amorphous HfO2 with 6.7 F per nm², surface F atom (bonded to Hf; level with the surface's top heavy atom)
functional: r²SCAN on r²SCAN+rVV10 geometries
remark: one small patch, and a learned potential made the glass; the surface is metastable, as it has a lower form
Bader charge of F (ground state): -0.67 e
Bader charge of F (with the core hole, counting its charge): 0.06 e

amorphous Al2O3 with 7.2 F atoms/nm², surface F atom (bonded to 2 Al; 1.3 Å below the surface's top heavy atom; one of 2 alike)
functional: r²SCAN on r²SCAN+rVV10 geometries
remark: one small patch, and a learned potential made the glass; the surface is metastable, as it has a lower form
Bader charge of F (ground state): -0.87 e
Bader charge of F (with the core hole, counting its charge): -0.04 e
range of the initial-state F 1s shifts over the like atoms (highest less lowest): 0.58 eV